| compound | symmetry | case | functional | result |
|---|---|---|---|---|
| orthorhombic Ga$_{2}$Nb$_{3}$Zr$_{3}$ | Pmm2, orthorhombic | - | PET-MAD-S 1.6 (machine-learned potential) | softest optical mode frequency at q = 0 (negative if unstable) 80.89 1/cm |
| Cd2PI | R3m | -1.5% biaxial strain in the (0001) plane | PBE+D3(BJ) | softest optical mode frequency at q = 0 (negative if unstable) 32.21 1/cm |
| hexagonal Au$_{2}$Ba$_{2}$CS | P$\bar{6}$m2, hexagonal | - | PET-MAD-S 1.6 (machine-learned potential) | softest optical mode frequency at q = 0 (negative if unstable) -176.7 1/cm |
| tetragonal TiHfPb$_{2}$O$_{6}$ | P4mm, tetragonal | - | DFT-PBE | softest optical mode frequency at q = 0 (negative if unstable) -62.77 1/cm; average high-frequency dielectric constant 6.448; n$_{∞}$ (orientational average) 2.539; Δn (n$_{e}$ − n$_{o}$) -0.095 |